Task: estimate the r2SCAN result for substitutional Si on an Al site at the metastable Al-terminated θ-CuAl₂(001)/N-terminated WC-type TaN(0001) coincidence interface (substituting on the most open Al site, one solute atom per 1.08 nm², matched at 3:15 surface cells, rotated by 15°, TaN strained by 0.1% and -3.7%) (remark: not checked against measurements; an idealized interface, with no sites tried inside the TaN; the clean interface may be only metastable; a lower structure may exist).
Answer: E_seg relative to a substitutional site in bulk CuAl₂ (negative if bound) 0.01 eV

Q: What does r2SCAN give for Co replacing Al at the coincident-site interface formed by Al-terminated θ-CuAl₂(001) and O-terminated α-quartz SiO₂(0001) (substituting on the most open Al site, one solute atom per 1.08 nm², matched at 3:5 surface cells, rotated by 15°, SiO2 strained by 3.5% and -0.4%) (remark: not checked against measurements; an idealized interface, with no sites tried inside the SiO2; the partner has distorted; may depend strongly on the coverage)?
A: The E_seg relative to a substitutional site in bulk CuAl₂ (negative if bound) is 0.14 eV.

Task: estimate the PBEsol result for Mg substituting for Al at the (211) twin boundary in θ-CuAl2 (one solute atom per 0.74 nm²) (remark: not checked against measurements).
Answer: solute binding energy at the most stable site relative to a substitutional site in bulk CuAl₂, negative if bound -0.28 eV